Q: What does r²SCAN give for BaSrBiTaO$_6$ [Pc]?
A: The incompressibility is 115 GPa.

Task: estimate the r²SCAN+rVV10 result for sodium ozonide [Pcca].
Answer: calculated band gap E$_g$ 1.63 eV

Task: estimate the r²SCAN result for CuTa$_2$Se$_4$ [Pmn2$_1$].
Answer: Wulff-shape surface energy Σγ_hkl A$_{hkl}$/ΣA_hkl 0.74 J/m², area fraction of the dominant facet family in the Wulff shape 38 %, ECS flatness 1.56, equilibrium crystal shape (ECS) elongation 1, sphericity of the equilibrium crystal shape 0.91 and ΔE$_f$ (5 nm particle) -0.674 eV/atom

Q: What does r²SCAN+rVV10 give for ThBi2 [Pnma]?
A: The crystal density is 11.27 g/cc, the energy above the convex hull of competing phases is 8 meV atom⁻¹, the E$_{coh}$ is 4.46 eV/atom and the N(E$_F$) is 0.10 per eV per atom.